DFT results

r2SCAN+rVV10 predicts that the etch step (*Si)GeCl3 + *Si-Cl → *Si-*Si + GeCl4(g), where the two that stay were already bonded before the step (GeCl4 leaving, with a neighbour's Cl; once the site has reacted with 2 Cl2; Ge in place of the reacting Si atom) on Si(100)-(2×1), with one Cl on each dimer atom (1.18 nm² cell) (remark: this method missed its lab check on desorption; a better way to the gas may need less; includes the strain of a crowded layer) has a ΔE_des of the gaseous product of 0.36 eV.
r2SCAN-D4/SMD//B3LYP-D4 with 12 explicit outer waters gives the dissociation of [TeOF(OH)4]⁻ into [TeO2F(OH)3]²⁻ and H⁺ in water (remark: the same calculation in ωB97M-V/SMD missed its lab check; the method's mean absolute error on like measurements is 2.6 log units) a dissociation constant (pKa, 25 °C) of 6.1.